1. Ta2Co (I4/mcm), -1% biaxial strain in the (110) plane: HSE06 hybrid DFT (remark: without LO-TO splitting) highest zone-center phonon frequency 341 cm-1